Calculated properties

crystal & case & theory & remark & result \\
\hline
amorphous gallium zinc oxide with an atomic Ga:Zn ratio of 1:5 & O atom (of a hydroxyl; neighbours Zn at 2.05 Å (which has 4 O), Zn at 2.06 Å (3 O), Zn at 2.22 Å (4 O); H at 0.975 Å; 0.98 Å from the defect) at an O vacancy holding two H (charge +2; as one H on metal and a hydroxyl; the missing O was bonded to 4 Zn; nearest metals Zn at 2.1 Å, Zn at 2.2 Å, Zn at 2.3 Å, Zn at 2.8 Å and Zn at 3.7 Å) & HSE06 on r2SCAN geometries & such values missed their lab check; a learned potential made the glass & C_Q (e²qQ/h) of ¹⁷O -5.58 MHz; η$_{Q}$ 0.15 \\
amorphous In-Ga-Zn oxide (In:Ga:Zn = 5:1:6) & O atom (bonded to 3 In and 1 Zn; 2.66 Å from the defect) at an O vacancy holding one H (charge -1; as H on metal; the missing O was bonded to 1 In, 1 Ga and 1 Zn; nearest metals In at 1.7 Å, In at 2.0 Å, In at 2.3 Å, Zn at 2.3 Å and Zn at 3.7 Å) & LAK on r2SCAN geometries & such values missed their lab check; a learned potential made the glass; the structure isn't a minimum in HSE06; metals trap two of the electrons, and in HSE06 such forms are almost never as stable as charge +1 & C_Q (e²qQ/h) of ¹⁷O 2.30 MHz \\
amorphous InGaZnO_x (In/Ga/Zn molar ratio 3/1/1) & O atom (bonded to 4 In; to 3 In without the defect; 2.61 Å from the defect) at interstitial H (charge -1; as H on metal; nearest metals In at 1.8 Å, Ga at 1.9 Å, In at 2.8 Å, In at 3.0 Å and In at 3.2 Å) & r²SCAN & such values missed their lab check; a learned potential made the glass; usually not the lowest form at this charge & C_Q (e²qQ/h) of ¹⁷O -1.78 MHz; η$_{Q}$ 0.56 \\
amorphous InGaZnO_x (In/Ga/Zn molar ratio 1/3/2) & O atom (bonded to 1 In and 2 Ga at 1.83 to 2.26 Å), pristine structure from quench run 7 & r2SCAN with semicore states & such values missed their lab check; a learned potential made the glass & C_Q (e²qQ/h) of ¹⁷O 5.60 MHz \\
amorphous In-Ga-Zn oxide (In:Ga:Zn = 1:2:1) & O atom (bonded to 2 In and 1 Ga at 1.86 to 2.13 Å) (the lower in coupling of 2 such), defect-free, quenched sample 4 & r2SCAN with semicore states & such values missed their lab check; a learned potential made the glass & C_Q (e²qQ/h) of ¹⁷O 4.50 MHz \\
amorphous InGaZnO_x (In/Ga/Zn molar ratio 1/3/6) & O atom (bonded to 1 In, 1 Ga and 2 Zn; 3.00 Å from the defect) at an O vacancy holding two H (charge 0; as two H on metals; the missing O was bonded to 1 In, 1 Ga and 2 Zn; nearest metals Ga at 1.8 Å, Zn at 1.8 Å, Zn at 2.5 Å, In at 2.9 Å and Zn at 3.5 Å) & LAK on r2SCAN geometries & such values missed their lab check; a learned potential made the glass; includes a lasting rearrangement of the glass & C_Q (e²qQ/h) of ¹⁷O 2.32 MHz \\
a-InGaZnO$_{4}$ (low density, 5.53 g/cc) & O atom (bonded to 1 In, 1 Ga and 1 Zn; 3.79 Å from the defect) at an O vacancy (charge 0; the missing O was bonded to 2 In, 1 Ga and 1 Zn; nearest metals Ga at 1.4 Å, Zn at 1.6 Å, In at 2.5 Å, In at 2.9 Å and Ga at 3.1 Å) & HSE06 on r2SCAN geometries & such values missed their lab check; a learned potential made the glass & C_Q (e²qQ/h) of ¹⁷O 6.08 MHz \\
amorphous InGaZnO_x (In/Ga/Zn molar ratio 2/1/3) & O atom (bonded to 2 In and 2 Zn; 3.39 Å from the defect) at interstitial H (charge -1; as H on metal; nearest metals Zn at 1.7 Å, In at 2.0 Å, Zn at 3.0 Å, In at 3.0 Å and Zn at 3.5 Å) & r²SCAN & such values missed their lab check; a learned potential made the glass; usually not the lowest form at this charge & C_Q (e²qQ/h) of ¹⁷O 2.62 MHz; η$_{Q}$ 0.30 \\
amorphous InGaZnO_x (In/Ga/Zn molar ratio 2/2/1) & O atom (bonded to 2 In, 1 Ga and 1 Zn; to 1 In, 1 Ga and 1 Zn without the defect; 3.89 Å from the defect) at interstitial H (charge -1; as a hydroxyl; nearest metals Ga at 2.5 Å, In at 2.7 Å, Ga at 3.2 Å, In at 3.2 Å and Ga at 3.5 Å) & LAK on r2SCAN geometries & such values missed their lab check; a learned potential made the glass; it may ionize in a larger cell; metals trap two of the electrons, and in HSE06 such forms are almost never as stable as charge +1; includes a lasting rearrangement of the glass & C_Q (e²qQ/h) of ¹⁷O 3.16 MHz \\
amorphous indium gallium oxide with an atomic In:Ga ratio of 1:1 & O atom (bonded to 3 In and 1 Ga; 3.05 Å from the defect) at an O vacancy holding one H (charge +1; as H on metal; the missing O was bonded to 4 In; nearest metals In at 2.2 Å, In at 2.3 Å, In at 2.4 Å, In at 2.5 Å and In at 3.7 Å) & LAK on r2SCAN geometries & such values missed their lab check; a learned potential made the glass & C_Q (e²qQ/h) of ¹⁷O 1.71 MHz \\
amorphous In-Ga-Zn oxide (In:Ga:Zn = 5:1:3) & O atom (bonded to 3 In and 1 Zn; 3.01 Å from the defect) at interstitial H (charge +1; as a hydroxyl; nearest metals Zn at 2.6 Å, In at 2.8 Å, Zn at 2.8 Å, In at 2.9 Å and Ga at 3.0 Å) & r²SCAN & such values missed their lab check; a learned potential made the glass; includes a lasting rearrangement of the glass & C_Q (e²qQ/h) of ¹⁷O 3.16 MHz; η$_{Q}$ 0.55 \\
amorphous In-Ga-Zn oxide (In:Ga:Zn = 3:1:2) & O atom (bonded to 2 In and 1 Ga; 3.73 Å from the defect) at an O vacancy (charge +2; the missing O was bonded to 3 In; nearest metals In at 2.1 Å, In at 2.2 Å, In at 2.6 Å, In at 2.7 Å and Zn at 3.6 Å) & LAK on r2SCAN geometries & such values missed their lab check; a learned potential made the glass & C_Q (e²qQ/h) of ¹⁷O 4.51 MHz \\